MgCdSi2As4 (I-4, #82), ε = +2.4% along [110], all other strain components zero by DFT-r2SCAN → energy relative to the unstrained cell 4.810 meV/atom, uniaxial stress, positive in tension 2.659 GPa
CoRhIn2O8 (P-1, #2) by DFT-PBEsol (remark: doubtful) → shear modulus (Hill average) 72.29 GPa, Young's modulus (Hill average) 186.4 GPa, highest zone-centre vibration of the computed cell 687.8 cm⁻¹, energy of mixing from RhInO4 and CoInO4 in the P21/c structure 4.158 meV/atom, Poisson's ratio (Hill average) 0.289, longitudinal speed of sound in a polycrystal 6.106 km/s
CsNa2RhCl6 (R-3, #148), under 6 GPa by DFT-HSE06 → lattice constant a 6.249 Å, lattice constant c 20.94 Å, density 3.479 g/cm³, mean distance to the nearest neighbour 2.463 Å
GaAsO4 (I-4) by DFT-r2SCAN → energy of formation -1.64 eV per atom [observed: GaAsO4 (P3121): formation enthalpy -1.739 eV/atom (298 K)]